| crystal | system | functional | remark | thermochemical threshold energy at 0 K [eV] |
|---|---|---|---|---|
| the gas-phase ion-pair formation e⁻ + SnMe(vinyl) → SnMe⁺ + C2H3⁻ + e⁻ | - | PBE0-D3(BJ)//ωB97X-D3(BJ) | not checked against measurements | 8.96 |
| electron-impact dissociative attachment of WO2Cl gas forming WOCl and O⁻ | - | CCSD(T)//ωB97X-D3(BJ) | not checked against measurements; some of this molecule's thresholds have a large triples correction | 5.72 |
| the gas-phase dissociative electron attachment e⁻ + AlBr2I → AlBr2⁻ + I | - | PBE0-D3(BJ)//ωB97X-D3(BJ) | not checked against measurements | 0.96 |
| the gas-phase ion-pair formation e⁻ + InH3(CO) → InH3⁻ + CO⁺ + e⁻ | - | CCSD(T)//ωB97X-D3(BJ) | not checked against measurements | 13.66 |
| dissociative electron ionisation of an isolated SbH2Cl molecule giving neutral SbHCl, H⁺ and 2 outgoing electrons | - | PBE0-D3(BJ)//ωB97X-D3(BJ) | not checked against measurements | 16.24 |
| gas-phase electron-impact dissociative ionization WOCl4(AsH3) + e⁻ → AsH3⁺ + WOCl4 + 2e⁻ | - | r²SCAN-D4//ωB97X-D3(BJ) | not checked against measurements | 9.99 |
| gas-phase dissociative ionization e⁻ + CF2=C=CF2 → C3F3 + F⁺ + 2 e⁻ | parent molecule: tetrafluoroallene | CCSD(T)//ωB97X-D3(BJ) | - | 22.38 |
| the gas-phase ion-pair formation e⁻ + WHCl4 → WCl4⁺ + H⁻ + e⁻ | - | B2GP-PLYP-D3(BJ)//ωB97X-D3(BJ) | not checked against measurements | 9.35 |
| the gas-phase dissociative ionization e⁻ + Zr(OiPr)4 → Zr(OiPr)3⁺ + OiPr + 2 e⁻ | - | ωB97M-V//ωB97X-D3(BJ) | not checked against measurements | 10.56 |
| the gas-phase ion-pair formation e⁻ + InHFCl → InHF⁺ + Cl⁻ + e⁻ | - | PBE0-D3(BJ)//ωB97X-D3(BJ) | not checked against measurements | 8.04 |
| dissociative attachment of a free electron to SnClI (gas phase, products SnCl⁻ and I) | - | ωB97M-V//ωB97X-D3(BJ) | not checked against measurements | 1.28 |
| the gas-phase dissociative electron attachment e⁻ + SiH2(OH) → SiH2 + OH⁻ | - | ωB97M-V//ωB97X-D3(BJ) | not checked against measurements | 2.41 |
| the gas-phase dissociative ionization e⁻ + Ta(NtBu)H → Ta(NtBu)⁺ + H + 2 e⁻ | - | B2GP-PLYP-D3(BJ)//ωB97X-D3(BJ) | not checked against measurements; a ground state's spin is unsure; lacks the spin-orbit correction | 9.22 |
| gas-phase dissociative electron attachment e⁻ + SiMe3(tBu) → SiMe3⁻ + tBu | - | B2GP-PLYP-D3(BJ)//ωB97X-D3(BJ) | not checked against measurements | 2.70 |
| dissociative attachment of a free electron to C2F3Cl (gas phase, products CFClCF⁻ and F) | parent molecule: chlorotrifluoroethylene | r²SCAN-D4//ωB97X-D3(BJ) | not checked against measurements | 2.99 |
| the gas-phase dissociative electron attachment e⁻ + Ta(NEt)Cl3 → Ta(NEt)Cl2 + Cl⁻ | - | ωB97M-V//ωB97X-D3(BJ) | not checked against measurements | 1.29 |
| dissociative attachment of a free electron to TiH3Cl (gas phase, products TiH3⁻ and Cl) | - | CCSD(T)//ωB97X-D3(BJ) | not checked against measurements | 3.45 |
| gas-phase ion-pair formation e⁻ + nBuOH → nPr⁺ (rearranged) + CH2OH⁻ + e⁻ | parent molecule: 1-butanol | PBE0-D3(BJ)//ωB97X-D3(BJ) | not checked against measurements | 11.08 |
| the gas-phase dissociative electron attachment e⁻ + WO2Br2 → WO2Br + Br⁻ | - | r²SCAN-D4//ωB97X-D3(BJ) | not checked against measurements | 0.78 |
| electron-impact dissociative attachment of HfHCl3 gas forming HfHCl2 and Cl⁻ | - | B2GP-PLYP-D3(BJ)//ωB97X-D3(BJ) | not checked against measurements | 1.92 |
| dissociative (e,2e) reaction of gas-phase SiF3(OCH2CF3) leading to neutral SiF3 and structurally rearranged OCH2CF3⁺ | - | B2GP-PLYP-D3(BJ)//ωB97X-D3(BJ) | not checked against measurements | 13.17 |
| gas-phase dissociative ionization e⁻ + Ru(allyl)I → RuI + allyl⁺ + 2 e⁻ | - | PBE0-D3(BJ)//ωB97X-D3(BJ) | not checked against measurements | 11.32 |
| gas-phase dissociative ionization e⁻ + MoCl3(OEt) → MoCl3⁺ + OEt + 2 e⁻ | - | PBE0-D3(BJ)//ωB97X-D3(BJ) | not checked against measurements; a structure keeps a stray imaginary mode | 12.16 |
| electron-impact dissociative attachment of NO3 gas forming NO2 and O⁻ | parent molecule: the neutral radical of the nitrato ligand | PBE0-D3(BJ)//ωB97X-D3(BJ) | not checked against measurements | 0.85 |
| dissociative attachment of a free electron to SiH2(SH) (gas phase, products SiH(SH)⁻ and H) | - | ωB97M-V//ωB97X-D3(BJ) | not checked against measurements | 1.45 |
| the gas-phase dissociative ionization e⁻ + Hf(NH2) → Hf + NH2⁺ + 2 e⁻ | - | PBE0-D3(BJ)//ωB97X-D3(BJ) | not checked against measurements; an atom's spin-orbit lowering may be too small | 15.46 |
| electron-impact ion-pair formation from gas-phase MnO(OH)2 yielding MnO(OH)⁺ and OH⁻ | - | B2GP-PLYP-D3(BJ)//ωB97X-D3(BJ) | not checked against measurements; spin-contaminated | 10.58 |
| the gas-phase dissociative ionization e⁻ + ZrCl2(NEtMe) → ZrCl(NEtMe) + Cl⁺ + 2 e⁻ | - | B2GP-PLYP-D3(BJ)//ωB97X-D3(BJ) | not checked against measurements; a ground state's spin is unsure | 18.34 |
| gas-phase DI process e⁻ + Mo(PF3)5 → 2e⁻ + Mo(PF3)4⁺ + PF3 | - | ωB97M-V//ωB97X-D3(BJ) | not checked against measurements | 9.69 |
| the gas-phase dissociative electron attachment e⁻ + BH(CO) → B(CO)⁻ + H | - | r²SCAN-D4//ωB97X-D3(BJ) | not checked against measurements | 2.73 |
| the gas-phase ion-pair formation e⁻ + Se(tBu)Cl → SeCl⁻ + tBu⁺ + e⁻ | - | CCSD(T)//ωB97X-D3(BJ) | not checked against measurements | 6.98 |
| gas-phase dissociative electron attachment e⁻ + BMe2(OtBu) → BMe2 + OtBu⁻ | - | B2GP-PLYP-D3(BJ)//ωB97X-D3(BJ) | not checked against measurements | 3.95 |